r²SCAN run on Sc3VO6 in R3 finished: net magnetic moment = 0.2 μB/atom